First-principles data

| formula | space group | case | functional | longitudinal speed of sound in a polycrystal [km/s] | transverse speed of sound in a polycrystal [km/s] | elastic Debye temperature [K] |
|---|---|---|---|---|---|---|
| LiCdBi | #216 | on the lattice of LiMgBi | PET-OMat-S (machine-learned potential) | 3.216 | 1.823 | 202.0 |